First-principles data

When Sb substituting for W in WMo2VTe8 (space group P-6m2) (1 in 4) is calculated with hybrid DFT (HSE06), the computed energy separation between the highest filled and lowest empty states is 0.000 eV and the largest local spin magnetic moment μ_spin is 1.404 μB.
We ran mBEEF on selenium replacing phosphorus (next to 1 Al and 3 In) in AlIn3P2Sb2 (space group #6) (1 in 8) and found that its computed energy separation between the highest filled and lowest empty states is 0.000 eV.